crystal	symmetry	system	functional	result
Si₄GeSn₃	Cm	-	DFT-PBE	lattice parameter along the a axis 8.422 angstrom; b-axis length 8.351 angstrom; c 5.975 angstrom
δ-AuSn	P63/mmc	(10-10) surface, 7.5 Å film	DFT-PBEsol	mean nearest-neighbor separation 2.778 angstrom; film thickness measured between the outermost atomic centers 5.805 angstrom; shortest interatomic distance 2.765 angstrom
SiGe	I4̄m2	V_{Ge}⁰ defect (next to 2 Ge and 2 Si), 30-atom cell	DFT-r2SCAN	theoretical energy separation between the highest filled and lowest empty states 0.000 eV
Suzuki-type Li₆MgCl₈	-	V_{Cl}⁰ defect (5-fold site), 30-atom cell, from the pure elements	DFT-PBEsol	defect formation enthalpy ΔH_f 4.51 eV